According to ωB97M-V/SMD//B3LYP-D4 with 12 explicit outer waters, the water-solvated [Co(OH)3(H2O)3] complex (oct., spin mult. 1) has an average summed intrinsic atomic orbital charge of the outer-sphere waters of -0.14 e.

According to ωB97M-V/SMD//B3LYP-D4 with 12 explicit outer waters, the water-solvated [Y(OH)3(H2O)4] complex (capped octahedral, singlet) has an average summed intrinsic atomic orbital charge of the outer-sphere waters of -0.20 e.

At the ωB97M-V/SMD//B3LYP-D4 with 12 explicit outer waters level, [Au(OH)2(H2O)2]⁺(aq) (sq. planar, 2S + 1 = 1) shows an average summed intrinsic atomic orbital charge of the outer-sphere waters of 0.37 e.

According to ωB97M-V/SMD//B3LYP-D4 with 12 explicit outer waters, the water-solvated [Ge(OH)2(H2O)] complex (three-coordinate pyramidal, singlet) has an average summed intrinsic atomic orbital charge of the outer-sphere waters of 0.00 e.